{"formula": "NaAgSc₂O₄ (011̄2) surface", "sg": "P3̄m1, trigonal", "case": "against: InP", "xc": "band alignment (HSE06, as a correction to r2SCAN+rVV10)", "ΔEc relative to InP (HSE06, most stable surface) [eV]": 2.68, "HSE06 valence band offset (hole barrier) from InP at the most stable surface [eV]": 0.11, "barrier height min(Φe, Φh) from InP at the HSE06 level [eV]": 0.11}